V_O with added H near the a-SiO2/a-InGaZnO4 interface, depth in a-InGaZnO4 = 0.7 Å, relative to interface 2; r2SCAN (remark: one site in one model; a lower structure may be missing; the passivant doesn't stay bonded at the defect; includes a wider rearrangement of the stack; its depth differs with its charge; not checked against measurements); E_bind of H (isolated-atom reference, positive = stable against loss of the atom), EF at the amorphous InGaZnO4 VBM 4.63 eV; hydrogen binding energy (positive when bound, relative to the free atom) for a midgap Fermi level in amorphous InGaZnO4 3.88 eV; binding energy with respect to atomic H (positive = exothermic binding) at EF = EC of amorphous InGaZnO4 3.12 eV
V_O with added H near the a-Al2O3/a-In3GaZn2O8 interface, depth in a-In3GaZn2O8 = 0.6 Å, relative to interface 2; HSE06 (remark: one site in one model; a lower structure may be missing; the passivant doesn't stay bonded at the defect; not checked against measurements); E_bind of H (isolated-atom reference, positive = stable against loss of the atom), EF at the amorphous In3GaZn2O8 VBM 4.77 eV; hydrogen binding energy (positive when bound, relative to the free atom) for a midgap Fermi level in amorphous In3GaZn2O8 3.64 eV
Si dangling bond (backed by two Si and one O) with added H near the interface of HfO2/SiO2 on Si(001), top interface SiO2/Si(001), no. 1, 0.6 Å on the Si side; r2SCAN (remark: one site in one model; a lower structure may be missing; the same calculation in HSE06 missed its lab check); detachment energy of hydrogen as a free atom, with the charge state staying at 0 3.55 eV; binding energy Eb with respect to a free H atom (EF at the Si VBM, Eb > 0 if bound) 3.44 eV; BE relative to gas-phase atomic H (EF = (EC + EV)/2 of Si, positive = favorable binding) 3.55 eV; H detachment energy to a free atom (electron chemical potential at the Si conduction band bottom, positive if bound) 3.55 eV
an O vacancy with added H near the interface of amorphous Al2O3 on amorphous InGaZn4O7, 2.2 Å into the amorphous InGaZn4O7 from interface 1; r2SCAN (remark: one site in one model; a lower structure may be missing; the passivant doesn't stay bonded at the defect; includes a wider rearrangement of the stack; its depth differs with its charge; not checked against measurements); E_bind of H (isolated-atom reference, positive = stable against loss of the atom), EF at the amorphous InGaZn4O7 VBM 3.85 eV; hydrogen binding energy (positive when bound, relative to the free atom) for a midgap Fermi level in amorphous InGaZn4O7 3.19 eV
an O vacancy with added H near the interface of amorphous HfO2 on amorphous InGaZnO4, 1.1 Å into the amorphous HfO2 from interface 1; r2SCAN (remark: one site in one model; a nearby site is lower; a lower state of another sort isn't counted; a lower structure may be missing; the passivant doesn't stay bonded at the defect; includes a wider rearrangement of the stack; not checked against measurements); E_bind of H (isolated-atom reference, positive = stable against loss of the atom), EF at the amorphous InGaZnO4 VBM 6.76 eV; hydrogen binding energy (positive when bound, relative to the free atom) for a midgap Fermi level in amorphous InGaZnO4 6.01 eV; binding energy with respect to atomic H (positive = exothermic binding) at EF = EC of amorphous InGaZnO4 5.25 eV
an N dangling bond (backed by two Si) with added H near the interface of SiO2 on Si3N4, 4.4 Å into the amorphous Si3N4 from interface 1; HSE06 (remark: one site in one model; a lower structure may be missing; not checked against measurements); detachment energy of hydrogen as a free atom, with the charge state staying at 0 4.88 eV; E_bind of H (isolated-atom reference, positive = stable against loss of the atom), EF at the amorphous Si3N4 VBM 4.73 eV; hydrogen binding energy (positive when bound, relative to the free atom) for a midgap Fermi level in amorphous Si3N4 3.96 eV; binding energy with respect to atomic H (positive = exothermic binding) at EF = EC of amorphous Si3N4 1.74 eV
W_Ga with added H near the a-Al2O3/a-InGaZnO4 interface, depth in a-InGaZnO4 = 2.4 Å, relative to interface 1; HISS (remark: one site in one model; not checked against measurements); E_bind of H (isolated-atom reference, positive = stable against loss of the atom), EF at the amorphous InGaZnO4 VBM 6.11 eV; hydrogen binding energy (positive when bound, relative to the free atom) for a midgap Fermi level in amorphous InGaZnO4 4.33 eV; binding energy with respect to atomic H (positive = exothermic binding) at EF = EC of amorphous InGaZnO4 2.12 eV
V_O with added H near the a-HfO2/a-InGa3Zn2O8 interface, depth in a-HfO2 = 0.2 Å, relative to interface 1; HISS (remark: one site in one model; includes a wider rearrangement of the stack; a lower structure may be missing; the passivant doesn't stay bonded at the defect; its depth differs with its charge; not checked against measurements); E_bind of H (isolated-atom reference, positive = stable against loss of the atom), EF at the amorphous InGa3Zn2O8 VBM 6.47 eV; hydrogen binding energy (positive when bound, relative to the free atom) for a midgap Fermi level in amorphous InGa3Zn2O8 4.56 eV; binding energy with respect to atomic H (positive = exothermic binding) at EF = EC of amorphous InGa3Zn2O8 2.66 eV